Computed values

crystal  symmetry  case  method  remark  result
the transition state of the gas-phase protolysis MgCp2 + CH3OH → Mg(CH3O)Cp + CpH  -  singlet path  ωB97X-D3(BJ)  -  magnitude of the imaginary vibrational frequency 723 cm-1; overall charge on the first reactant's atoms by Hirshfeld (stockholder) partitioning 0.18 e
NiSi2  No. 225  yttrium on the nickel site (Y_Ni)  r2SCAN  not checked against measurements  dissolution energy of Y with elemental bulk Y and Ni as reference states 5.03 eV
baddeleyite-type HfO2  -  scandium on the hafnium site adjacent to aluminum on the hafnium site (Sc_Hf–Al_Hf), charge -1, spin 1/2, about C1 symmetry, nucleus: Hf with 7 O at 2.04 to 2.25 Å, 6.7 Å from the atom with the most spin  r2SCAN on HSE06 geometries  this charge is never the stable one  N↑ − N↓ in the atom's Voronoi cell 0.000 electrons
amorphous InGaZnO4 (cooled at 3 K/ps)  -  O atom (neighbours Zn at 1.96 Å (which has 4 O), In at 2.10 Å (6 O), Zn at 2.14 Å (4 O), In at 2.20 Å (5 O)), defect-free, quenched sample 6, 1 eV broadening, energy scale calibrated to ZnO's measured peak  r2SCAN with a full core hole  such values missed their lab check; a learned potential made the glass  O K-edge onset energy (σ = 0.25 Mb) 531.86 eV; spectral centroid Ec of the oxygen K-edge absorption in the range 528 to 548 eV 538.32 eV; O K-edge XANES peak energy (peak 1 of 3) 533.3 eV; position of the 2nd of 3 oxygen K-edge absorption peaks 537.3 eV; energy of the 3rd of 3 peaks in the O K-edge XAS spectrum 544.6 eV
the product complex of the gas-phase ligand exchange RuF5 + BCl3 → RuClF4 + BCl2F  -  quartet  ωB97X-D3(BJ)  -  S_rel (298 K, 1 bar, separated reactants as zero) -151.8 J/(mol K); overall charge on the first reactant's atoms by Hirshfeld (stockholder) partitioning -0.07 e; fragment spin population of reactant 1 2.81
amorphous SiO2 with 4.1 OH/nm²  -  reaction O-SiMe2(NMe2)* + H2O → O-SiMe2(OH)* + HNMe2 (co-reactant's ligand exchange; following O-H* + SiMe2(NMe2)2 → O-SiMe2(NMe2)* + HNMe2; the grafted Si is bonded to one O of the surface), 1.45 nm² slab cell  ωB97M-V//r2SCAN+rVV10 with a CCSD(T) cluster correction  r2SCAN+rVV10 missed its lab check on barriers; a higher saddle may lie on the way; one patch of a glass that a learned potential made; the saddle covers only a later part of the step  energy barrier from a local minimum to a saddle point, largest along the path 0.69 eV; apparent activation energy (TS relative to the separated reactants) 0.18 eV
β-Ga2O3  No. 12  oxygen interstitial adjacent to titanium on the gallium site (O_i–Ti_Ga), charge 0, spin 1/2, on the Ga site with 6 O at a mean 2.00 Å, about C1 symmetry, nucleus: O with 3 Ga at 1.81 to 1.96 Å, 4.35 Å from the atom with the most spin  HSE06  this charge is never the stable one  oxygen-17 hyperfine interaction tensor eigenvalue closest to zero -11.6 MHz; intermediate-magnitude principal value of the ¹⁷O hyperfine tensor -11.7 MHz; principal component of A(¹⁷O) with the largest absolute value -26.5 MHz; core correction A1c to the ¹⁷O Fermi-contact hyperfine coupling 3.76 MHz
H-terminated Si(111) (one H per surface Si atom)  -  etch step (*Si)3SiH + Br(g) → (*Si)3Si• + HBr(g) (Br• taking H), periodic slab with a lateral area of 1.15 nm²  RPBE//r2SCAN+rVV10  r2SCAN+rVV10 missed its lab check on barriers; a barrierless path may exist; semilocal DFT tends to lower or remove radicals' barriers; the saddle may be that of another motion; without the halogen atom's spin-orbit coupling  E(TS) − E(separated reactants) -0.60 eV
HfSiO4  I41/amd  Ni on Hf's site  r2SCAN  -  Bader charge of the Ni atom in charge state +2 1.62 e; Bader charge of the Ni atom in charge state -1 1.64 e; Bader charge of the Ni atom in charge state -2 1.41 e; Bader charge of the Ni atom in charge state -3 0.87 e
(0001)-oriented GaN with NH2 (θ = 0.75) and NH3 (θ = 0.25) on separate top Ga atoms, after Br-for-NH2 substitution at an areal density of 1.0 × 10¹⁴ cm⁻²  -  lateral cell area of 1.05 nm²  r2SCAN+rVV10  from a provisional projection; the polar slab has an unscreened field  baseline mean ICOHP per surviving Ga–N back bond, prior to modification, surface Ga that goes on to bond 1 added Br -5.66 eV; avg. ICOHP (Ga–N back bonds, intact), after modification, surface Ga bound to 1 added Br -5.96 eV
bare monoclinic ZrO2(-111)  -  Cl atom (in Cl3Ti; bonded to Ti, and to 2 Zr of the surface) of the adsorbed product of the step TiCl3* → TiCl2* + Cl* (earlier: TiCl4 dissociates at its bond to Cl), coverage 0.75 per nm²  HSE06 ΔSCF on r2SCAN+rVV10 geometries  not checked against measurements; the product may have lower forms  Cl 2p3/2 binding energy shift relative to Cl bonded to Ti in gas-phase TiCl4 -2.49 eV
splitting of surface-bound SiH3Cl into surface-bound SiH2Cl and one hydrogen adatom on the Si termination of C54-TiSi2(111) precovered with CH3CH(CH3)O at an areal density of 4.4 nm⁻²  -  simulation cell of 1.36 nm² in the surface plane  harmonic transition-state theory on r2SCAN+rVV10//rev-vdW-DF2  the same calculation in rev-vdW-DF2 missed its lab check on clean surfaces' barriers; the surface itself rearranges; the layer rearranges into a lower form than its reference; an adsorbed state may be short-lived; the layer has a lower arrangement that the search missed; counts from the reactant's rearranged layer; the top may be too high, as its layer is in a higher form than the reactant's; the search may have missed a lower arrangement of the layer  log10(k1/s⁻¹), forward step, T = 200 °C 6.8; log10(k1/s⁻¹), forward step, T = 300 °C 7.4; log10(k1/s⁻¹), forward step, T = 400 °C 7.9